AM05 predicts that B₂MgRu₂ (P4/mbm) has a DOS within ~0.2 eV of EF of 0.408 states/eV per atom. HSE06 hybrid DFT predicts that AuZn₄ (I4/mmm) (remark: doubtful: this method may have relaxed the cell to another structure than the given one) has a lowest zone-center optical phonon frequency (negative if imaginary) of 69.39 1/cm.